{"compound": "Ta₅NbN₆(101̄0)", "space_group": "P6̄2m, hexagonal", "system": "4.5 Å slab", "method": "PET-OMat-S (machine-learned potential)", "specific surface energy [J/m2]": 2.78}
{"compound": "Ta₅As₄(110)", "space_group": "I4/m, tetragonal", "system": "6.9 Å slab", "method": "PBE", "remark": "doubtful: it includes the strain energy of another functional's geometry", "specific surface energy [J/m2]": 1.00}
{"compound": "H4NBr", "space_group": "P-43m", "system": "(110) surface, 11.2 Å film", "method": "PET-OMAD-S+D3(BJ) (machine-learned potential)", "specific surface energy [J/m2]": 0.28}
{"compound": "rocksalt barium selenide(110)", "space_group": "Fm3̄m, cubic", "system": "14.1 Å slab", "method": "PBE", "specific surface energy [J/m2]": 0.59}